orthorhombic Am3Si4 (Immm, orthorhombic) by DFT-r2SCAN => average QTAIM charge of Am 1.05 e, average QTAIM charge of Si -0.78 e
rhombohedral NaAlNb(PO4)3 (R3c, rhombohedral) by DFT-r2SCAN => average QTAIM charge of Na 0.91 e, average QTAIM charge of Al 2.64 e, average QTAIM charge of Nb 3.01 e, average QTAIM charge of P 3.92 e, average QTAIM charge of O -1.53 e
orthorhombic ScCu6In6 (Immm, orthorhombic) by DFT-r2SCAN => average QTAIM charge of Sc 1.45 e, average QTAIM charge of Cu -0.26 e, average QTAIM charge of In 0.01 e
tetragonal Nb2RhIr9 (P4/mmm, tetragonal) by DFT-r2SCAN => average QTAIM charge of Nb 1.66 e, average QTAIM charge of Rh 0.15 e, average QTAIM charge of Ir -0.39 e
monoclinic SrHfSi2O7 (P2_1/c, monoclinic) by DFT-r2SCAN => average QTAIM charge of Sr 1.69 e, average QTAIM charge of Hf 2.81 e, average QTAIM charge of Si 3.32 e, average QTAIM charge of O -1.59 e
tetragonal Ba8Bi5Se (I-4, tetragonal) by r²SCAN+rVV10 => average QTAIM charge of Ba 1.25 e, average QTAIM charge of Bi -1.71 e, average QTAIM charge of Se -1.49 e
orthorhombic Ca3Ag4Ga4 (Immm, orthorhombic) by DFT-r2SCAN => average QTAIM charge of Ca 1.39 e, average QTAIM charge of Ag -0.65 e, average QTAIM charge of Ga -0.40 e
YZn11Al (C2/m) by DFT-r2SCAN => average QTAIM charge of Y 1.60 e, average QTAIM charge of Zn -0.23 e, average QTAIM charge of Al 0.94 e
monoclinic CaBi2O5 (C2/c, monoclinic) by DFT-r2SCAN => average QTAIM charge of Ca 1.61 e, average QTAIM charge of Bi 2.23 e, average QTAIM charge of O -1.22 e
Nb4AuC2As (P-6m2) by DFT-r2SCAN => average QTAIM charge of Nb 1.50 e, average QTAIM charge of Au -1.11 e, average QTAIM charge of C -1.90 e, average QTAIM charge of As -1.11 e
LaFeGe2 (P-1) by DFT-r2SCAN => average QTAIM charge of La 1.50 e, average QTAIM charge of Fe 0.02 e, average QTAIM charge of Ge -0.76 e
rhombohedral ordered NbSe0.5S1.5 (R-3m, rhombohedral) by r²SCAN+rVV10 => average QTAIM charge of Nb 1.77 e, average QTAIM charge of Se -0.73 e, average QTAIM charge of S -0.93 e
orthorhombic Zn2Ga8Sn (Cmmm, orthorhombic) by DFT-r2SCAN => average QTAIM charge of Zn -0.03 e, average QTAIM charge of Ga -0.02 e, average QTAIM charge of Sn 0.20 e
trigonal Cs3LaNb2O8 (P-3m1, trigonal) by DFT-r2SCAN => average QTAIM charge of Cs 0.86 e, average QTAIM charge of La 2.23 e, average QTAIM charge of Nb 2.63 e, average QTAIM charge of O -1.26 e
tetragonal Li2BaS2 (I4/mmm, tetragonal) by DFT-r2SCAN => average QTAIM charge of Li 0.87 e, average QTAIM charge of Ba 1.49 e, average QTAIM charge of S -1.61 e
orthorhombic Cs2BO2(OH) (Pnma, orthorhombic) by DFT-r2SCAN => average QTAIM charge of Cs 0.86 e, average QTAIM charge of H 0.61 e, average QTAIM charge of B 2.38 e, average QTAIM charge of O -1.57 e